Lu6UO12 (R-3) was studied in r²SCAN, where its theoretical direct gap Eg^dir equals 1.88 eV.

Ca₃Mo₂O₇ (Cmc2₁, orthorhombic) was studied in HSE, where its theoretical direct gap Eg^dir equals 1.64 eV and its theoretical E_gap with SO coupling equals 1.52 eV.

cubic KAlO₂ was studied in HSE, where its theoretical direct gap Eg^dir equals 4.56 eV.

Within HSE, Ca₃Nb₆O₁₁ (P3̄m1, trigonal) is found to have a theoretical direct gap Eg^dir of 1.80 eV.

TiSn₃O₈ (Immm, orthorhombic) was studied in HSE, where its theoretical direct gap Eg^dir equals 3.76 eV.

Within HSE, ReTeSe (F4̄3m, cubic) is found to have a theoretical direct gap Eg^dir of 1.12 eV.

Lu2TiO5 (Cmcm) was studied in HSE, where its theoretical direct gap Eg^dir equals 4.87 eV.

Within HSE, Ti₃W₂O₁₂ (Pbcn, orthorhombic) is found to have a theoretical direct gap Eg^dir of 3.87 eV, a theoretical E_gap with SO coupling of 3.75 eV, a ρ of 4.18 g/cm^3 and a decomposition energy (negative if stable) of 77 meV/atom.